single-layer Al2Se3 with an α-In2Se3-type structure, uniform P reversal with clamped lattice, initial state with the 4-coordinated metal below and the 6-coordinated metal above, s the all-atom path length by r2SCAN+rVV10 (remark: not checked against measurements) => electrostatic potential step at s = 2.14 Å (vacuum above minus below) -0.38 V, electrostatic potential step at s = 2.36 Å (vacuum above minus below) 0.00 V